Computed values

SevenNet-0 (machine-learned potential) predicts that the (010) Ba$_2$IrO$_3$ surface (Immm) (d$_{slab}$ = 8.0 Å) has a surface energy of 0.74 J/m2. HSE predicts that Cd$_2$HgS$_2$Se (Cmc2$_1$) has a calculated smallest direct gap of 1.351 eV. MACE-MPA-0 (machine-learned potential) gives a Cl substitutional on O (site 1 of 2) in strontium aluminum niobate (I4/m) (1-in-24 replacement) a substitution energy of 3.60 eV. HSEsol predicts that the (110) MnNiN$_2$ surface (I$\bar{4}$2d) (d$_{slab}$ = 6.0 Å) has a work function of 5.32 eV.